Within PET-OMat-S (machine-learned potential), AgSbSe2 (silver antimony selenide) (space group R-3m) is found to have a volume of 24 Å³ per atom. Within DFT (PBEsol), BaPbHf2O6 (space group P4/mmm) (+0.8% (001) biaxial strain) is found to have a mean electron effective mass of 0.43 electron masses. InGaAl2Sb4 (space group Cm) ([001] axis strained by +1%, remaining dimensions unchanged) was studied in HSE06@PBE, where its theoretical smallest direct gap equals 1.008 eV. Cs2PbSiO4 (space group P-3m1) was studied in DFT-LDA, where its density of states within about 0.2 eV of the Fermi level equals 0.523 states/eV per atom. Within MACE-MPA-0 (machine-learned potential), Co3Ni4Cu3 (space group P3m1) (+1% (0001) biaxial strain) is found to have an energy relative to the unstrained cell of 2.575 meV/atom and a mean in-plane stress, positive in tension of 3.583 GPa. ordered Sn0.5Ge0.5O (space group P4mm) was studied in GW (G0W0@PBE), where its theoretical band gap equals 1.0 eV. Cr3FeO6 (space group Cmc21) was studied in PBE+U, where its formation energy equals -2.0 eV per atom. Sr2SnZrO6 (space group Amm2) (at 2 GPa) was studied in vdW-DF-C09, where its hole mass (harmonic mean over directions) equals 1.335 m_e. Mn2SeSO8 (space group Amm2) was studied in r2SCAN meta-GGA, where its longest distance from Se to its first shell of neighbours equals 1.674 Å. Within DFT (PBEsol), WSeTe (space group P-6m2) is found to have a theoretical band gap of 0.7 eV. BiVSe4 (space group Cm) (at 0.5 GPa) was studied in DFT-LDA, where its theoretical band gap equals 0.0 eV. Ga3AlP3As (space group Cm) (under biaxial strain of +3% in the (010) plane, other dimensions fixed) was studied in GLLB-SC, where its theoretical smallest direct gap equals 1.906 eV.